Calculated properties

At the r²SCAN level, an O atom (bonded to 1 In and 2 Ga; 2.64 Å from the defect) at an O vacancy holding one H (charge +1; as H on metal; the missing O was bonded to 2 In and 1 Ga; nearest metals Ga at 2.0 Å, In at 2.1 Å, In at 2.7 Å, Ga at 3.0 Å and Zn at 3.3 Å) in amorphous InGaZnO4 of low density (5.53 g/cm³) (remark: such values missed their lab check; a learned potential made the glass) shows a quadrupole coupling C_Q of ¹⁷O of 5.14 MHz and a field-gradient asymmetry η of 0.12.